{"formula": "rhombohedral ordered Ga1.5Al0.5O3", "sg": "R-3", "case": "vacancy on the Ga sublattice (V_Ga), site 6c at 0 0 0.32", "xc": "DFT-HSE06", "zero-phonon line energy E_ZPL for capture of an electron by the defect with charge -2 [eV]": 3.36, "relaxation energy E_rel (electron capture, initial charge -2) [eV]": 1.42, "mean phonon energy ħω for electron capture at q = -2 [meV]": 65, "lower limit of the Huang-Rhys parameter for electron capture at q = -2": 21.9, "classical energy barrier to non-radiative electron capture by the defect in charge state -2 [eV]": 0.66, "emission maximum assuming radiative electron capture by a center of charge -2 [eV]": 1.94}
{"formula": "monoclinic Ba2 Bi1 O6 Sb1", "sg": "C2/m", "case": "N substituting for O (N_O), site 8j at 0.03 0.27 0.3", "xc": "r2SCAN with HSE06 band edges", "zero-phonon line energy E_ZPL for capture of an electron by the defect with charge 0 [eV]": 2.12}
{"formula": "orthorhombic Al2 O5 Si1", "sg": "Pnnm", "case": "Mn substituting for Al (Mn_Al), site 4e at 0 0 0.24", "xc": "r2SCAN with HSE06 band edges", "zero-phonon energy for hole capture at a centre of charge -1 [eV]": 4.46, "lattice reorganization energy λ (h⁺ capture, initial q = -1) [eV]": 1.50, "⟨ħω⟩ (h⁺ capture, initial q = -1) [meV]": 77, "lower limit on the Huang–Rhys factor for hole capture by a center of charge -1": 19.4, "classical barrier height Eb for nonradiative h⁺ capture at q = -1 [eV]": 1.47, "PL peak position for radiative hole capture by the -1 charge state [eV]": 2.97}
{"formula": "trigonal Ge3 Se2 Te1", "sg": "P3m1", "case": "H interstitial (H_i)", "xc": "r2SCAN+rVV10 with HSE06 band edges", "zero-phonon line energy E_ZPL for capture of an electron by the defect with charge 0 [eV]": 0.52, "relaxation energy E_rel (electron capture, initial charge 0) [eV]": 0.46}
{"formula": "orthorhombic In1 S3 Sb1", "sg": "Pnma", "case": "vanadium substituting for In", "xc": "r2SCAN+rVV10 with HSE06 band edges", "zero-phonon line energy E_ZPL for capture of an electron by the defect with charge +1 [eV]": 1.39, "relaxation energy E_rel (electron capture, initial charge +1) [eV]": 0.46, "mean phonon energy ħω for electron capture at q = +1 [meV]": 30, "lower limit of the Huang-Rhys parameter for electron capture at q = +1": 15.2, "classical energy barrier to non-radiative electron capture by the defect in charge state +1 [eV]": 0.48, "emission maximum assuming radiative electron capture by a center of charge +1 [eV]": 0.94}
{"formula": "CaFe2O4-type BaLa2O4", "case": "vacancy on the O sublattice (V_O), site 4c at 0.49 0.25 0.28", "xc": "r2SCAN with HSE06 band edges", "remark": "further charges may be stable", "zero-phonon energy for hole capture at a centre of charge +1 [eV]": 3.09, "lattice reorganization energy λ (h⁺ capture, initial q = +1) [eV]": 0.71, "⟨ħω⟩ (h⁺ capture, initial q = +1) [meV]": 46, "lower limit on the Huang–Rhys factor for hole capture by a center of charge +1": 15.4, "classical barrier height Eb for nonradiative h⁺ capture at q = +1 [eV]": 2.01, "PL peak position for radiative hole capture by the +1 charge state [eV]": 2.38}
{"formula": "Ca3TeO6", "sg": "P21/c", "case": "interstitial Ca", "xc": "r2SCAN with HSE06 band edges", "remark": "further charges may be stable", "zero-phonon energy for hole capture at a centre of charge 0 [eV]": 3.44, "lattice reorganization energy λ (h⁺ capture, initial q = 0) [eV]": 1.19, "⟨ħω⟩ (h⁺ capture, initial q = 0) [meV]": 65, "lower limit on the Huang–Rhys factor for hole capture by a center of charge 0": 18.4, "classical barrier height Eb for nonradiative h⁺ capture at q = 0 [eV]": 1.07, "PL peak position for radiative hole capture by the 0 charge state [eV]": 2.25}
{"formula": "Sr2ScGaO5", "sg": "Ima2", "case": "Sr vacancy", "xc": "r2SCAN with HSE06 band edges", "remark": "further charges may be stable", "zero-phonon line energy E_ZPL for capture of an electron by the defect with charge -1 [eV]": 3.45, "relaxation energy E_rel (electron capture, initial charge -1) [eV]": 1.20, "mean phonon energy ħω for electron capture at q = -1 [meV]": 57, "lower limit of the Huang-Rhys parameter for electron capture at q = -1": 20.9, "classical energy barrier to non-radiative electron capture by the defect in charge state -1 [eV]": 1.06, "emission maximum assuming radiative electron capture by a center of charge -1 [eV]": 2.25}
{"formula": "LaNbO4", "sg": "I41/a", "case": "N on O's site", "xc": "r2SCAN with HSE06 band edges", "remark": "further charges may be stable", "zero-phonon line energy E_ZPL for capture of an electron by the defect with charge 0 [eV]": 3.67, "relaxation energy E_rel (electron capture, initial charge 0) [eV]": 1.12, "mean phonon energy ħω for electron capture at q = 0 [meV]": 57, "lower limit of the Huang-Rhys parameter for electron capture at q = 0": 19.6, "classical energy barrier to non-radiative electron capture by the defect in charge state 0 [eV]": 1.45, "emission maximum assuming radiative electron capture by a center of charge 0 [eV]": 2.55}
{"formula": "Ba2ScSbO6", "sg": "Fm-3m", "case": "K on Ba's site", "xc": "r2SCAN with HSE06 band edges", "remark": "further charges may be stable", "zero-phonon line energy E_ZPL for capture of an electron by the defect with charge 0 [eV]": 4.81, "relaxation energy E_rel (electron capture, initial charge 0) [eV]": 0.76, "mean phonon energy ħω for electron capture at q = 0 [meV]": 56, "lower limit of the Huang-Rhys parameter for electron capture at q = 0": 13.6, "classical energy barrier to non-radiative electron capture by the defect in charge state 0 [eV]": 5.39, "emission maximum assuming radiative electron capture by a center of charge 0 [eV]": 4.05}
{"formula": "rhombohedral Cs1 S2 Tm1", "sg": "R-3m", "case": "vacancy on the Tm sublattice (V_Tm)", "xc": "r2SCAN+rVV10 with HSE06 band edges", "remark": "further charges may be stable", "zero-phonon line energy E_ZPL for capture of an electron by the defect with charge -2 [eV]": 1.45, "relaxation energy E_rel (electron capture, initial charge -2) [eV]": 0.50, "mean phonon energy ħω for electron capture at q = -2 [meV]": 21, "lower limit of the Huang-Rhys parameter for electron capture at q = -2": 24.3, "classical energy barrier to non-radiative electron capture by the defect in charge state -2 [eV]": 0.44, "emission maximum assuming radiative electron capture by a center of charge -2 [eV]": 0.94}
{"formula": "tetragonal rutile SnO2", "case": "Gd substituting for Sn (Gd_Sn)", "xc": "r2SCAN with HSE06 band edges", "remark": "further charges may be stable", "zero-phonon line energy E_ZPL for capture of an electron by the defect with charge 0 [eV]": 1.95, "relaxation energy E_rel (electron capture, initial charge 0) [eV]": 1.06, "mean phonon energy ħω for electron capture at q = 0 [meV]": 49, "lower limit of the Huang-Rhys parameter for electron capture at q = 0": 21.8, "classical energy barrier to non-radiative electron capture by the defect in charge state 0 [eV]": 0.19, "emission maximum assuming radiative electron capture by a center of charge 0 [eV]": 0.89}
{"formula": "monoclinic Al4 O15 Sr6 Y2", "sg": "C2", "case": "Mg substituting for Y (Mg_Y)", "xc": "r2SCAN with HSE06 band edges", "zero-phonon line energy E_ZPL for capture of an electron by the defect with charge 0 [eV]": 4.41, "relaxation energy E_rel (electron capture, initial charge 0) [eV]": 1.28, "mean phonon energy ħω for electron capture at q = 0 [meV]": 54, "lower limit of the Huang-Rhys parameter for electron capture at q = 0": 23.9, "classical energy barrier to non-radiative electron capture by the defect in charge state 0 [eV]": 1.91, "emission maximum assuming radiative electron capture by a center of charge 0 [eV]": 3.13}
{"formula": "zinc-blende GaN", "sg": "F-43m", "case": "interstitial N", "xc": "r2SCAN with HSE06 band edges", "zero-phonon energy for hole capture at a centre of charge 0 [eV]": 2.36, "lattice reorganization energy λ (h⁺ capture, initial q = 0) [eV]": 1.31, "PL peak position for radiative hole capture by the 0 charge state [eV]": 1.04, "300 K emission peak width (FWHM) for capture of a VBM hole by the 0 charge state [eV]": 0.77}
{"formula": "orthorhombic YF3", "sg": "Pnma", "case": "interstitial Li", "xc": "DD-RSH-CAM", "remark": "further charges may be stable", "zero-phonon energy for hole capture at a centre of charge 0 [eV]": 11.69, "lattice reorganization energy λ (h⁺ capture, initial q = 0) [eV]": 1.62, "⟨ħω⟩ (h⁺ capture, initial q = 0) [meV]": 52, "lower limit on the Huang–Rhys factor for hole capture by a center of charge 0": 31.4, "classical barrier height Eb for nonradiative h⁺ capture at q = 0 [eV]": 15.66, "PL peak position for radiative hole capture by the 0 charge state [eV]": 10.07}
{"formula": "monoclinic Ba2 Hf3 O8", "sg": "C2/m", "case": "vacancy on the O sublattice (V_O), site 8j at 0.09 0.22 0.89", "xc": "r2SCAN with HSE06 band edges", "zero-phonon energy for hole capture at a centre of charge +1 [eV]": 3.37, "lattice reorganization energy λ (h⁺ capture, initial q = +1) [eV]": 1.04, "⟨ħω⟩ (h⁺ capture, initial q = +1) [meV]": 47, "lower limit on the Huang–Rhys factor for hole capture by a center of charge +1": 22.3, "classical barrier height Eb for nonradiative h⁺ capture at q = +1 [eV]": 1.30, "PL peak position for radiative hole capture by the +1 charge state [eV]": 2.33}
{"formula": "InGeTe3", "sg": "P-31m", "case": "Sb on Te's site", "xc": "r2SCAN+rVV10 with HSE06 band edges", "remark": "further charges may be stable", "zero-phonon line energy E_ZPL for capture of an electron by the defect with charge 0 [eV]": 0.67, "relaxation energy E_rel (electron capture, initial charge 0) [eV]": 0.13, "mean phonon energy ħω for electron capture at q = 0 [meV]": 16, "lower limit of the Huang-Rhys parameter for electron capture at q = 0": 7.9, "classical energy barrier to non-radiative electron capture by the defect in charge state 0 [eV]": 0.58, "emission maximum assuming radiative electron capture by a center of charge 0 [eV]": 0.54}
{"formula": "monoclinic Se6 Sn2 Te1", "sg": "C2/m", "case": "Fe substituting for Sn (Fe_Sn)", "xc": "r2SCAN+rVV10 with HSE06 band edges", "remark": "further charges may be stable", "zero-phonon energy for hole capture at a centre of charge -1 [eV]": 0.30, "lattice reorganization energy λ (h⁺ capture, initial q = -1) [eV]": 0.15}
{"formula": "coesite (SiO2)", "sg": "C2/c", "case": "C on O's site, site 8f at 0.23 0.35 0.67", "xc": "r2SCAN with HSE06 band edges", "remark": "further charges may be stable", "zero-phonon energy for hole capture at a centre of charge -2 [eV]": 5.00, "lattice reorganization energy λ (h⁺ capture, initial q = -2) [eV]": 1.13, "⟨ħω⟩ (h⁺ capture, initial q = -2) [meV]": 86, "classical barrier height Eb for nonradiative h⁺ capture at q = -2 [eV]": 3.29, "PL peak position for radiative hole capture by the -2 charge state [eV]": 3.86, "300 K emission peak width (FWHM) for capture of a VBM hole by the -2 charge state [eV]": 0.76}
{"formula": "In2AsP", "sg": "I-42d", "case": "As vacancy", "xc": "r2SCAN+rVV10 with HSE06 band edges", "remark": "further charges may be stable", "zero-phonon energy for hole capture at a centre of charge -1 [eV]": 0.68, "lattice reorganization energy λ (h⁺ capture, initial q = -1) [eV]": 0.23, "⟨ħω⟩ (h⁺ capture, initial q = -1) [meV]": 14, "lower limit on the Huang–Rhys factor for hole capture by a center of charge -1": 16.9, "classical barrier height Eb for nonradiative h⁺ capture at q = -1 [eV]": 0.22, "PL peak position for radiative hole capture by the -1 charge state [eV]": 0.45}
{"formula": "orthorhombic ordered Mg0.75Zn0.25O", "sg": "Cmmm", "case": "O self-interstitial (O_i)", "xc": "r2SCAN with HSE06 band edges", "zero-phonon energy for hole capture at a centre of charge -2 [eV]": 4.24, "lattice reorganization energy λ (h⁺ capture, initial q = -2) [eV]": 1.84, "⟨ħω⟩ (h⁺ capture, initial q = -2) [meV]": 38, "lower limit on the Huang–Rhys factor for hole capture by a center of charge -2": 48.0, "classical barrier height Eb for nonradiative h⁺ capture at q = -2 [eV]": 0.77, "PL peak position for radiative hole capture by the -2 charge state [eV]": 2.39}
{"formula": "Li2CN2", "sg": "I4/mmm", "case": "Pr on Li's site", "xc": "r2SCAN with HSE06 band edges", "zero-phonon energy for hole capture at a centre of charge +1 [eV]": 2.55, "lattice reorganization energy λ (h⁺ capture, initial q = +1) [eV]": 0.88, "⟨ħω⟩ (h⁺ capture, initial q = +1) [meV]": 77, "classical barrier height Eb for nonradiative h⁺ capture at q = +1 [eV]": 0.80, "PL peak position for radiative hole capture by the +1 charge state [eV]": 1.68, "300 K emission peak width (FWHM) for capture of a VBM hole by the +1 charge state [eV]": 0.64}
{"formula": "MgSeO4", "sg": "Cmcm", "case": "interstitial H", "xc": "r2SCAN with HSE06 band edges", "zero-phonon energy for hole capture at a centre of charge 0 [eV]": 3.60, "lattice reorganization energy λ (h⁺ capture, initial q = 0) [eV]": 2.13, "⟨ħω⟩ (h⁺ capture, initial q = 0) [meV]": 62, "lower limit on the Huang–Rhys factor for hole capture by a center of charge 0": 34.5, "classical barrier height Eb for nonradiative h⁺ capture at q = 0 [eV]": 0.26, "PL peak position for radiative hole capture by the 0 charge state [eV]": 1.47}
{"formula": "luzonite-type In0.25Ga0.75P", "sg": "P-43m", "case": "P on the In site (P_In)", "xc": "r2SCAN with HSE06 band edges", "zero-phonon energy for hole capture at a centre of charge +1 [eV]": 1.13, "lattice reorganization energy λ (h⁺ capture, initial q = +1) [eV]": 0.26, "⟨ħω⟩ (h⁺ capture, initial q = +1) [meV]": 34, "lower limit on the Huang–Rhys factor for hole capture by a center of charge +1": 7.7, "classical barrier height Eb for nonradiative h⁺ capture at q = +1 [eV]": 0.73, "PL peak position for radiative hole capture by the +1 charge state [eV]": 0.87}